DFT results

[r2SCAN on r2SCAN+rVV10 geometries] TaN(100) (cubic, clean, distorted), reacted SiHMe3 (split into C3H9Si (on N) and H (on Ta)), surface concentration Γ = 0.65 nm⁻² (remark: the thin slab distorts; the surface is metastable, as it has a lower form; other products may be lower): WF after adsorption = 3.06 eV